Computed values

r2SCAN+rVV10 predicts that Ce3Al2I2(20-1) surface (C2/m, No. 12) (top layer I, then Ce) has a half the trace of the surface stress tensor (tensile positive) of 0.9 N/m. r2SCAN with HSE06 band edges gives O_{F} in KAsF6 (R-3m, No. 166) (optimal growth conditions for forming the defect) a formation energy ΔEf with the Fermi level at the center of the bandgap of 1.88 eV. r2SCAN meta-GGA gives GdAgGe(10-10) surface (P-62m, No. 189) (top layer half a layer of GdAgGe, then Ag) a γ_surf of 1.37 J/m^2. r2SCAN with HSE06 band edges gives Vac_{Si} in Al4SiO8 (C2/m, No. 12) (optimal growth conditions for forming the defect) (remark: further charges may be stable) a defect formation energy of the +1 charge state for EF at the valence band edge of 6.25 eV, a defect formation energy of the 0 charge state for EF at the valence band edge of 7.65 eV, a defect formation energy of the -1 charge state for EF at the valence band edge of 9.62 eV, a defect formation energy of the -2 charge state for EF at the valence band edge of 11.75 eV, a defect formation energy of the -3 charge state for EF at the valence band edge of 14.28 eV and a defect formation energy of the -4 charge state for EF at the valence band edge of 18.63 eV. r2SCAN+rVV10 gives the (001) surface of Na2O2·8H2O (C2/c) (ending in OH (out of O2H3) over O2H3, from the bulk band edges) a VBM depth below vacuum of 5.01 eV. r2SCAN meta-GGA predicts that WO3(10-11) surface (R-3c, No. 167) (top layer half a layer of O, then O and W) has an out-of-plane displacement of outer oxygen atoms (positive away from the slab centre) of 0.51 Å. r2SCAN with HSE06 band edges gives P_{Si} in LaSiBO5 (P31, No. 144) a 0–0 transition energy for hole capture starting from charge state -3 of 5.49 eV, a lattice relaxation energy for hole capture by the -3 charge state of 1.15 eV, an avg. phonon energy (h⁺ capture at q = -3) of 66 meV, a lower-bound estimate of the Huang–Rhys parameter S for hole trapping in charge state -3 of 17.3, a classical NMP hole-capture barrier (initial charge state -3) of 4.11 eV and a peak photon energy emitted if hole capture by the -3 charge state is radiative of 4.34 eV. HSE06 hybrid DFT gives Hg vacancy in Cu6Hg3As4S12 (R3) a (−/0) CTL above the VBM of 0.04 eV, a (−/0) CTL below the CBM of 1.21 eV, a (2−/−) CTL above the VBM of 0.16 eV and a (2−/−) CTL below the CBM of 1.09 eV. HSE06 hybrid DFT predicts that Al on La's site next to Zr on La's site in hexagonal La2O3 (P-3m1) has a spin magnetic moment in the +1 charge state of 0 Bohr magnetons and a spin magnetic moment in the -1 charge state of 0 Bohr magnetons. r2SCAN+rVV10 with HSE06 band edges predicts that Ni on Li's site in LiTlS (P4/nmm) has a (+/2+) CTL above the VBM of 0.32 eV, a (+/2+) CTL below the CBM of 1.19 eV, a (0/+) CTL above the VBM of 1.13 eV, a (0/+) CTL below the CBM of 0.38 eV, a (−/0) CTL above the VBM of 1.49 eV and a (−/0) CTL below the CBM of 0.02 eV. HSE06 hybrid DFT predicts that KSb2(PO4)(SO4)2(011) surface (P-1, No. 2) (top layer K, then O, from the bulk band edges) has an electron affinity of 1.28 eV. HSE06 hybrid DFT predicts that F on S's site in 2H-MoS2 (P63/mmc) has a (0/+) CTL above the VBM of 0.55 eV, a (0/+) CTL below the CBM of 0.89 eV, a (−/0) CTL above the VBM of 1.41 eV and a (−/0) CTL below the CBM of 0.04 eV.